DFT results

the (010) monoclinic Sc4BBrCl4 surface (#12) (3.6 Å film) was studied in DFT (PBEsol), where its ionization energy equals 3.04 eV.

Within HSE06 hybrid DFT, the (100) orthorhombic ordered Ga0.5Al0.5Sb surface (#29) (15.0 Å film) is found to have an ionization energy of 4.82 eV.

Within r2SCAN meta-GGA, the (100) tetragonal Ag2AlBSe4 surface (#82) (5.8 Å film) is found to have an ionization energy of 6.05 eV.

Within r2SCAN meta-GGA, the (010) surface of Ga2AlAsSe3 (Cm) (5.8 Å film) (remark: doubtful: the cell's symmetry or starting geometry may have kept it from a lower structure) is found to have an ionization energy of 5.18 eV.

Within DFT (PBEsol), the (100) tetragonal CdHg4Se4Te surface (#119) (6.6 Å film) is found to have an ionization energy of 5.02 eV.

Within HSE06 hybrid DFT, the (001) orthorhombic K2Ag2GeS4 surface (#70) (20.7 Å film) is found to have an ionization energy of 5.52 eV.

Within DFT (PBEsol), the (11-20) surface of CsNaCd2Sb2 (P-3m1) (9.7 Å film) is found to have an ionization energy of 3.55 eV.

A neutral N vacancy in a sheet of GaBNP (32-atom cell) was studied in PBEsol+D3 (remark: doubtful), where its ionization energy equals 4.02 eV.

Within TM, the (010) monoclinic Ag2GeS3 surface (#14) (9.7 Å film) is found to have an ionization energy of 5.81 eV.

the (100) tetragonal BeZnGe2As4 surface (#82) (8.3 Å film) was studied in SOGGA, where its ionization energy equals 4.87 eV.

Within r2SCAN-L, a (11-20)-cut slab of BaZnGe (about 9 Å thick, with Sr for the outermost Ba) is found to have an ionization energy of 3.54 eV.

Within HSE06 hybrid DFT, the (100) tetragonal AgCd2GaS4 surface (#121) (5.7 Å film) is found to have an ionization energy of 6.79 eV.

Within HISS, an isolated sheet of Ta2W2MoS10 is found to have an ionization energy of 6.35 eV.

Within DFT (PBEsol), the (010) monoclinic ordered CdS0.75Te0.25 surface (#8) (10.6 Å film) is found to have an ionization energy of 5.72 eV.

Within HSE06 hybrid DFT, the (100) orthorhombic Ba2ZnBi2 surface (#36) (7.3 Å film) is found to have an ionization energy of 3.59 eV.

Within HSE06 hybrid DFT, the (101) surface of tetragonal Zn2SiO4 (zinc silicate) (#121) (8.1 Å film) is found to have an ionization energy of 8.14 eV.